Calculated properties

Formula, Symmetry, Theory, Remark, Result
monoclinic Cu₂P₇, C2/m, rev-vdW-DF2, not checked against measurements, harmonic free energy of formation at 200 °C (from solid Cu and black phosphorus) -0.106 eV/atom; harmonic free energy of formation at 300 °C (from solid Cu and black phosphorus) -0.104 eV/atom; harmonic free energy of formation at 400 °C (from solid Cu and black phosphorus) -0.103 eV/atom
orthorhombic molybdenum(II) bromide, Cmce, optB88-vdW//rev-vdW-DF2, not checked against measurements, harmonic free energy of formation at 200 °C (from solid Mo and Br2 gas at 1 bar) -0.646 eV/atom; harmonic free energy of formation at 300 °C (from solid Mo and Br2 gas at 1 bar) -0.591 eV/atom; harmonic free energy of formation at 400 °C (from solid Mo and Br2 gas at 1 bar) -0.537 eV/atom
tetragonal AlPt₃, P4/mbm, RPBE//rev-vdW-DF2, not checked against measurements, harmonic free energy of formation at 200 °C -0.682 eV/atom; harmonic free energy of formation at 300 °C -0.680 eV/atom; harmonic free energy of formation at 400 °C -0.678 eV/atom
hexagonal niobium triiodide, P6₃/mcm, r²SCAN+rVV10//rev-vdW-DF2, not checked against measurements; has imaginary modes; open d shells are described poorly without a U, harmonic free energy of formation at 200 °C (from solid Nb and I2 gas at 1 bar) -0.590 eV/atom; harmonic free energy of formation at 300 °C (from solid Nb and I2 gas at 1 bar) -0.532 eV/atom; harmonic free energy of formation at 400 °C (from solid Nb and I2 gas at 1 bar) -0.476 eV/atom
β-Si3N4, P63/m, r²SCAN+rVV10//rev-vdW-DF2, not checked against measurements; has imaginary modes, harmonic free energy of formation at 200 °C (from solid Si and N2 gas at 1 bar) -1.048 eV/atom; harmonic free energy of formation at 300 °C (from solid Si and N2 gas at 1 bar) -0.992 eV/atom; harmonic free energy of formation at 400 °C (from solid Si and N2 gas at 1 bar) -0.936 eV/atom
ScB12, Fm-3m, RPBE//rev-vdW-DF2, not checked against measurements, harmonic free energy of formation at 200 °C -0.220 eV/atom; harmonic free energy of formation at 300 °C -0.222 eV/atom; harmonic free energy of formation at 400 °C -0.225 eV/atom
alpha-aluminum hydride, -, RPBE//rev-vdW-DF2, not checked against measurements, harmonic free energy of formation at 200 °C (from solid Al and H2 gas at 1 bar) 0.330 eV/atom; harmonic free energy of formation at 300 °C (from solid Al and H2 gas at 1 bar) 0.382 eV/atom; harmonic free energy of formation at 400 °C (from solid Al and H2 gas at 1 bar) 0.435 eV/atom
beta-TiCl3, P63/mcm, rev-vdW-DF2, not checked against measurements; has imaginary modes; open d shells are described poorly without a U, harmonic free energy of formation at 200 °C (from solid Ti and Cl2 gas at 1 bar) -1.504 eV/atom; harmonic free energy of formation at 300 °C (from solid Ti and Cl2 gas at 1 bar) -1.447 eV/atom; harmonic free energy of formation at 400 °C (from solid Ti and Cl2 gas at 1 bar) -1.390 eV/atom
RhO2, P42/mnm, rev-vdW-DF2, not checked against measurements; open d shells are described poorly without a U, harmonic free energy of formation at 200 °C (from solid Rh and O2 gas at 1 bar) -0.614 eV/atom; harmonic free energy of formation at 300 °C (from solid Rh and O2 gas at 1 bar) -0.549 eV/atom; harmonic free energy of formation at 400 °C (from solid Rh and O2 gas at 1 bar) -0.485 eV/atom
rock-salt zirconium nitride, Fm3̄m, optB88-vdW//rev-vdW-DF2, not checked against measurements, harmonic free energy of formation at 200 °C (from solid Zr and N2 gas at 1 bar) -1.712 eV/atom; harmonic free energy of formation at 300 °C (from solid Zr and N2 gas at 1 bar) -1.664 eV/atom; harmonic free energy of formation at 400 °C (from solid Zr and N2 gas at 1 bar) -1.616 eV/atom
monoclinic niobium tetrabromide, C2/m, rev-vdW-DF2, not checked against measurements, harmonic free energy of formation at 200 °C (from solid Nb and Br2 gas at 1 bar) -0.836 eV/atom; harmonic free energy of formation at 300 °C (from solid Nb and Br2 gas at 1 bar) -0.772 eV/atom; harmonic free energy of formation at 400 °C (from solid Nb and Br2 gas at 1 bar) -0.709 eV/atom
α-AlF3, R-3c, r²SCAN+rVV10//rev-vdW-DF2, not checked against measurements, harmonic free energy of formation at 200 °C (from solid Al and F2 gas at 1 bar) -3.568 eV/atom; harmonic free energy of formation at 300 °C (from solid Al and F2 gas at 1 bar) -3.502 eV/atom; harmonic free energy of formation at 400 °C (from solid Al and F2 gas at 1 bar) -3.436 eV/atom